Calculated properties

Within HSE06, FrVTe2 (space group C2/c) (remark: doubtful: it includes the strain energy of another functional's geometry) is found to have a formation energy of -0.89 eV/atom.

Within LDA, Au4In2Sb (space group R-3m) is found to have a density of states within about 0.2 eV of the Fermi level of 0.411 states/eV per atom.